crystal  system  method  remark  layer 6 contribution to the VBM (layers counted from the bottom) [%]  conduction band minimum at 0.53 of the way along Γ–K relative to the top vacuum level [eV]  contribution of layer 1 from the bottom to the conduction band minimum [%]  contribution of layer 2 from the bottom to the conduction band minimum [%]  contribution of layer 3 from the bottom to the conduction band minimum [%]  contribution of layer 4 from the bottom to the conduction band minimum [%]
6-layer WS2 (stacking AbA, CaC, AbA, BcB, AbA, BcB)  site order: bottom to top, uppercase = anion  rev-vdW-DF2 with spin-orbit coupling  not checked against measurements  5  -4.470  12  38  27  12